Computed values

gas-phase dissociation Zn(SiMe3)⁺ → Zn⁺ + SiMe3
functional: ωB97M-V//ωB97X-D3(BJ)
remark: not checked against measurements
dissociation energy (T = 0 K): 4.17 eV

gas-phase dissociation SnCl3(NHMe)⁺ → SnCl3⁺ + NHMe
functional: ωB97M-V//ωB97X-D3(BJ)
remark: not checked against measurements; the ion is at best metastable
dissociation energy (T = 0 K): 2.56 eV

breakup of the free negative ion Sn(GeH3)Cl3⁻ into Sn(GeH3)Cl2⁻ and Cl fragments
functional: ωB97M-V//ωB97X-D3(BJ)
remark: not checked against measurements
dissociation energy (T = 0 K): 2.26 eV

FeBr(CO)2 + Br⁺ dissociation channel of isolated FeBr2(CO)2⁺
functional: ωB97M-V//ωB97X-D3(BJ)
remark: not checked against measurements; a ground state's spin is unsure
dissociation energy (T = 0 K): 5.48 eV

Bi(OH)2⁺ formation via neutral loss of OH from Bi(OH)3⁺ in the gas phase
functional: ωB97M-V//ωB97X-D3(BJ)
remark: not checked against measurements
dissociation energy (T = 0 K): 0.92 eV

the gas-phase dissociation SiF3(Me-amd)⁻ → SiF2(Me-amd)⁻ (rearranged) + F, Me-amd: N,N'-dimethylacetamidinato
functional: ωB97M-V//ωB97X-D3(BJ)
remark: not checked against measurements; the ion is at best metastable; a dipole-bound anion wouldn't show in this basis
dissociation energy (T = 0 K): 5.09 eV

gas-phase dissociation PH(NMe2)⁺ → P(NMe2)⁺ + H
functional: ωB97M-V//ωB97X-D3(BJ)
remark: not checked against measurements
dissociation energy (T = 0 K): 3.34 eV

the gas-phase dissociation YI3⁺ → YI2⁺ + I
functional: ωB97M-V//ωB97X-D3(BJ)
remark: not checked against measurements
dissociation energy (T = 0 K): 1.26 eV